At the r²SCAN+rVV10 level, a free-standing (110) film of 6 cation layers cut from tetragonal (P42/nmc) HfO2 (indexed on a 3.6 × 3.6 × 5.2 Å cell, with 2 NH3 taken up on each face per 26 Å² cell) (remark: not checked against measurements; it may have no barrier to the lower form; sensitive to the arrangement of H; only metastable; the k-mesh can miss a band edge) shows an electron affinity (from the bulk band edge, mean of both faces) of 0.36 eV.
According to HSE06 on r²SCAN+rVV10 geometries, a free-standing (001) film of 6 cation layers cut from polar orthorhombic (Pca21) Hf0.5Zr0.5O2 (polar axis c, Hf and Zr in alternate planes, 1×2 cell, with 1 × (F⁻ added on the positive face and O replaced by F on the negative face) per 53 Å² cell) (remark: not checked against measurements; the k-mesh can miss a band edge) has an electron affinity (from the bulk band edge, polarization's negative face) of 2.85 eV.
At the one-shot HSE06 on r²SCAN+rVV10 orbitals and geometries level, the 6-cation-layer rutile (P42/mnm) TiO2(110) slab in vacuum (p(2×1), clean surfaces, 2 substitutional Nd at Ti sites with 1 O vacancy per 38 Å² cell, dopants in the middle of the film) (remark: not checked against measurements; one-shot gaps come out too wide in this compound; the k-mesh can miss a band edge; 4f levels left out) shows an electron affinity (face with the higher vacuum level) of 4.74 eV, an electron affinity (face with the lower vacuum level) of 4.29 eV and a computed band gap (counting any surface states) of 3.8 eV.
According to one-shot HSE06 on r²SCAN+rVV10 orbitals and geometries, free-standing α-Al2O3 in the corundum structure (R-3c, (01-12) slab, thickness = 8 cation layers) (Miller indices based on a 4.8 × 4.8 × 13.0 Å unit cell, replacement of 3 O with 2 N, 1 such per 24 Å² cell on each surface) (remark: not checked against measurements; the k-mesh can miss a band edge) has an electron affinity (from the bulk band edge, mean of both faces) of 0.13 eV.
At the one-shot HSE06 on r²SCAN+rVV10 orbitals and geometries level, the 6-cation-layer CeO2(111) slab (fluorite, Fm-3m) in vacuum (1×2 supercell, non-passivated, 2 Y_Ce and 1 V_O in each 102 Å² cell, dopants placed in the outermost cation layer) (remark: not checked against measurements; one-shot gaps come out too wide in this compound; the k-mesh can miss a band edge) shows an electron affinity (face near the dopants) of 2.45 eV, an electron affinity (far face) of 2.76 eV and a computed band gap (counting any surface states) of 4.3 eV.
At the r²SCAN+rVV10 level, a T-phase (P42/nmc) HfO2 (101) film with 6 layers of metal ions and vacuum on both sides (Miller indices referred to a 3.6 × 3.6 × 5.2 Å cell, clean surfaces, 1 Ba substituting for Hf and 1 O vacancy per 45 Å² cell, dopants in the central layers) (remark: not checked against measurements; includes the doped film's leaving its phase; the k-mesh can miss a band edge) shows an electron affinity (face with the higher vacuum level) of 2.66 eV.
According to one-shot HSE06 on r²SCAN+rVV10 orbitals and geometries, a freestanding anatase (I41/amd) TiO2 (101) slab with 6 cation layers (unpassivated slab, 2×1 in-plane supercell, 1 Zr in place of Ti per 39 Å², dopants in the second cation plane) (remark: not checked against measurements; one-shot gaps come out too wide in this compound; the k-mesh can miss a band edge) has an electron affinity (face near the dopants) of 4.31 eV, an electron affinity (far face) of 4.23 eV and a computed band gap (counting any surface states) of 4.2 eV.
According to one-shot HSE06 on r²SCAN+rVV10 orbitals and geometries, the 6-cation-layer CeO2(100) slab (fluorite, Fm-3m) in vacuum (29 Å² surface cell, 1 HCl added to each of the top and bottom faces) (remark: not checked against measurements; sensitive to the arrangement of H; one-shot gaps come out too wide in this compound; the k-mesh can miss a band edge) has an electron affinity (mean of both faces) of 4.27 eV and a computed band gap (counting any surface states) of 4.1 eV.